tetragonal Mn$_{5}$Fe$_{2}$Ni$_{7}$ in P4/mmm (+3.6% equibiaxial strain in (001)) was studied in HSE06, where its net magnetic moment equals 2.39 μB per atom.